DFT results

Formula, Space group, Case, Method, Result
Al₂Ir₃Mn, P3̄m1, "Ge at the Al position, 1 in 12", r2SCAN+rVV10, substitution energy E_sub 1.67 eV
InPd₃Sn₄Sr₂, P4̄m2, "neutral Sn vacancy defect (site 1 of 3), 30-atom cell", PBEsol, DOS within ~0.4 eV of E_F 0.478 states/eV per atom
BaIrGaO6, P312, -, HSE06, DOS within ~0.4 eV of E_F 0.037 states/eV per atom
AlFeMnMo, P4mm, -, PBEsol, DOS within ~0.4 eV of E_F 0.616 states/eV per atom